Computed values

crystal; space group; system; theory; remark; result
ZnCdS2; P4/mmm; 1 + 1 superlattice; r2SCAN; -; "density 5.428 g/cm³; mean distance to the nearest neighbour 2.644 Å; lattice constant a 3.741 Å; lattice constant c 5.289 Å; mean distance from Cd to its 6 nearest neighbours 2.645 Å; mean distance from Zn to its 6 nearest neighbours 2.645 Å"
tetragonal NbTaS2F4; P4/mmm, tetragonal; 2 + 2 superlattice; PBEsol; -; "density 4.481 g/cm³; mean distance to the nearest neighbour 2.097 Å; lattice constant a 4.051 Å; lattice constant c 18.70 Å; mean distance from Ta to its 4 nearest neighbours 2.026 Å; mean distance from Nb to its 4 nearest neighbours 2.026 Å"
orthorhombic GaAlIn2N2As2; Pmm2, orthorhombic; 2 + 2 superlattice; PBE; -; "density 5.486 g/cm³; mean distance to the nearest neighbour 2.182 Å; lattice constant a 3.502 Å; lattice constant b 3.941 Å; lattice constant c 22.12 Å; mean distance from Ga to its 2 nearest neighbours 2.036 Å"
trigonal ordered CdS0.5Te0.5; P3m1, trigonal; -; PBE; -; "density 5.154 g/cm³; mean distance to the nearest neighbour 2.647 Å; lattice constant a 4.434 Å; lattice constant c 7.276 Å; mean distance from S to its 4 nearest neighbours 2.633 Å"
monoclinic PtPdGeSi; Pm, monoclinic; 2 + 2 superlattice; r2SCAN; -; "density 10.67 g/cm³; mean distance to the nearest neighbour 2.447 Å; lattice constant a 6.114 Å; lattice constant b 3.605 Å; lattice constant c 11.35 Å; β of the conventional cell 90.02 °"
Ga3As2Sb; I-4m2; -; PBE; -; "density 5.160 g/cm³; mean distance to the nearest neighbour 2.539 Å; lattice constant a 4.184 Å; lattice constant c 17.68 Å; mean distance from Sb to its 4 nearest neighbours 2.641 Å"
orthorhombic MoCr; Cmmm, orthorhombic; 1 + 1 superlattice; PBEsol; -; "density 9.166 g/cm³; mean distance to the nearest neighbour 2.567 Å; lattice constant a 3.012 Å; lattice constant b 4.281 Å; lattice constant c 4.157 Å; mean distance from Cr to its 8 nearest neighbours 2.592 Å"
tetragonal FeCr; P4/nmm, tetragonal; 2 + 2 superlattice; PBEsol; not the ground state; "density 8.181 g/cm³; mean distance to the nearest neighbour 2.419 Å; lattice constant a 2.830 Å; lattice constant c 5.467 Å; mean distance from Cr to its 8 nearest neighbours 2.421 Å; mean distance from Fe to its 8 nearest neighbours 2.426 Å"